DFT results

Compound  Symmetry  Case  Theory  Lowest optical phonon at the zone centre (negative if imaginary) [cm⁻¹]
D022 TiAl₃  I4/mmm  uniaxial [110] strain of -0.8%  DFT-PBE  196.2
auricupride (Cu₃Au)  -  -  DFT-PBEsol  135.5
Cs₂SnGeCl₆  P4/mmm  -  PET-MAD-S 1.6 (machine-learned potential)  -163.2
TiCo  Pm-3m  -1.5% biaxial strain in the (001) plane  PET-OMat-S (machine-learned potential)  224.3